Computed values

Q: What does HSE06 hybrid DFT give for Pb₃SnO₄ [I4mm]?
A: The lowest zone-centre optic mode frequency (negative when imaginary) is 63.69 1/cm.

Task: estimate the r2SCAN meta-GGA result for Ni₁₀FeMn [C2/m].
Answer: lowest zone-centre optic mode frequency (negative when imaginary) 140.4 1/cm

Q: What does PET-MAD-S 1.6 (machine-learned potential) give for GaCdPdBa [R3m]?
A: The lowest zone-centre optic mode frequency (negative when imaginary) is 67.11 1/cm.

Task: estimate the rVV10 result for HfTiS4 [C2/c] (on the lattice of HfZrS4).
Answer: lowest zone-centre optic mode frequency (negative when imaginary) -53.55 1/cm

Q: What does r2SCAN meta-GGA give for Al₄NP₂Sb [P4̄m2] (+1.6% equibiaxial strain in (110), other strain components zero)?
A: The lowest zone-centre optic mode frequency (negative when imaginary) is 76.01 1/cm.

Task: estimate the PET-OMAD-S (machine-learned potential) result for LiSeSbS [Pm] (on the lattice of LiSeAsS).
Answer: lowest zone-centre optic mode frequency (negative when imaginary) 90.35 1/cm

Q: What does GGA-PBEsol give for Ti₅Ta₂ [I4/mmm]?
A: The lowest zone-centre optic mode frequency (negative when imaginary) is 63.26 1/cm.

Q: What does rVV10 give for AtI3 [Cmc21]?
A: The lowest zone-centre optic mode frequency (negative when imaginary) is 22.86 1/cm.

Q: What does GGA-PBEsol give for rhombohedral BiAlO3 [R3c] (+2.4% biaxial strain in the (11-20) plane, other dimensions held)?
A: The lowest zone-centre optic mode frequency (negative when imaginary) is 69.66 1/cm, the average electronic part of the relative permittivity is 5.938 and the long-wavelength index of refraction (isotropic average) is 2.437.

Q: What does GGA-PBEsol give for D022 VPt3 [I4/mmm] (-0.75% uniaxial strain along [110])?
A: The lowest zone-centre optic mode frequency (negative when imaginary) is 114.8 1/cm.

Q: What does HSE06 hybrid DFT give for P-AlTi₃C (uniaxial strain ε = +0.75% along [110])?
A: The lowest zone-centre optic mode frequency (negative when imaginary) is 215.4 1/cm.

Task: estimate the GGA-PBEsol result for ZnMgTe₂ [Pmc2₁] (biaxially strained by -1.2% in the (100) plane).
Answer: lowest zone-centre optic mode frequency (negative when imaginary) 34.98 1/cm, average electronic part of the relative permittivity 7.043 and long-wavelength index of refraction (isotropic average) 2.654